crystal	symmetry	system	measured	theory	remark	result
SrO	-	two-dimensional crystal	-	DFT (PBEsol)	-	E_vac − E_CBM 1.19 eV
Cr2MnPt3Ni2	Cmmm	-	-	DFT (PBEsol)	not the ground state; doubtful	density of states N(E) averaged over approximately EF ± 0.2 eV 1.246 states/eV per atom; largest on-site spin moment 2.971 Bohr magnetons
tetragonal ZrNbCN	P4/mmm, No. 123	under uniaxial strain of -0.5% in the [001] direction	-	CHGNet 0.3.0 (machine-learned potential)	-	atomic volume 11.9 Å³ per atom
Bi2SeTe2	-	sheet	-	DFT (r2SCAN)	-	ionisation energy 5.60 eV
monoclinic Ta2O4S	C2/m, No. 12	pressurized to 6 GPa	-	MACE-MPA-0 (machine-learned potential)	-	atomic volume 19.9 Å³ per atom
tetragonal Ti4CN2	I4/mmm, No. 139	-	-	SevenNet-0 (machine-learned potential)	without LO-TO splitting	maximum zone-center phonon frequency (no LO-TO splitting) 787 cm-1
InGa2P3	Cm	+0.75% uniaxial strain along [100]	-	DFT (PBE)	-	electron band mass 0.16 m_0
trigonal In6GaAlN8	P3m1, No. 156	-	-	DFT (PBE)	doubtful: it includes the strain energy of another functional's geometry	E_f -0.11 eV atom⁻¹
tetragonal Ag2AlInTe4	I-4, No. 82	-	-	PET-OMat-S (machine-learned potential)	-	E_f -0.34 eV atom⁻¹
monoclinic Al6Sb5As	Pm, No. 6	under uniaxial strain of +3% in the [100] direction	-	RPBE	-	harmonic average of the effective mass of holes over crystal directions 0.182 m_0
monoclinic Mo2S3Se	P2/m, No. 10	-	-	hybrid DFT (HSE06)	doubtful: it includes the strain energy of another functional's geometry	total-energy difference E − E(ordered Pmm2) -1.318 meV/atom
orthorhombic ScNbZr2Cl6	Amm2, No. 38	pressurized to 1.5 GPa	-	DFT (r2SCAN)	-	density of states N(E) averaged over approximately EF ± 0.2 eV 0.413 states/eV per atom
wurtzite AlN	P63mc	+2.4% uniaxial strain along [0001]	unstrained AlN (P63mc): static permittivity = 8.8 (298 K)	DFT (PBEsol)	-	εs 8.7
tetragonal zircon BiVO4	I41/amd	-	-	MACE-MPA-0 (machine-learned potential)	-	energy difference ΔE with respect to the I41/a phase -21.12 meV/atom
trigonal Cd2Pb2S3Se	P3m1, No. 156	-	-	rev-vdW-DF2	-	atomic volume 31.4 Å³ per atom
tetragonal Sr3Ti2PbO9	P4/mmm, No. 123	-	-	hybrid DFT (HSE06)	-	calculated electronic band gap 1.58 eV
W2Mo2Se7Te	Pm	-	-	DFT (LDA)	-	electron band mass 0.71 m_0
trigonal InGaN2	P3m1, No. 156	under uniaxial strain of -1.5% in the [1-100] direction	-	DFT (PBEsol)	-	energy relative to the unstrained structure 1.868 meV/atom; σ (uniaxial, tension positive) -2.898 GPa
monoclinic MoNbTi2O8	C2/m, No. 12	(010) plane strained biaxially by -1%	-	DFT (PBE)	-	total magnetic moment per atom 0.17 μ_B/atom
TiSTe	-	two-dimensional crystal	-	BLYP	doubtful: the gap is so narrow that the bands may be crossed or inverted	calculated minimum direct band gap 0.508 eV
Ca3Zn6As3BiP2	P31m	-0.8% uniaxial strain along [11-20]	-	PET-OMAD-S+D3(BJ) (machine-learned potential)	-	atomic volume 19.7 Å³ per atom
hexagonal TaNbC2	P-6, No. 174	-	-	SCAN	-	density of states N(E) averaged over approximately EF ± 0.4 eV 0.527 states/eV per atom
hexagonal BaY2Zr	P-6m2, No. 187	-	-	PBE+SOC	-	density of states N(E) averaged over approximately EF ± 0.2 eV 1.338 states/eV per atom
D022 TiAl3	I4/mmm, No. 139	-	formation enthalpy = -145.6 kJ/mol (300 K)	DFT (r2SCAN)	-	E_f -0.44 eV atom⁻¹